Simulation summary

Formula	Symmetry	System	Method	Remark	a$_{iso}$(¹⁴N) [MHz]	Dipolar hyperfine coupling T of ¹⁴N (A∥ = A$_{iso}$ + 2T) [MHz]	¹⁴N quadrupole coupling constant e²qQ/h [MHz]	∫(ρ↑ − ρ↓) dV over the atom's Voronoi cell [electrons]
β-trisilicon tetranitride	P6$_3$/m	complex formed by a boron atom occupying a silicon lattice site and hydrogen in an interstitial position, charge -1, spin 1/2, about C1 symmetry, nucleus: N with 1 B at 1.62 Å and 2 Si at 1.73 Å, 2.35 Å from the atom with the most spin	PBEsol on HSE06 geometries	this charge is never the stable one	5.26	4.34	-2.15	0.076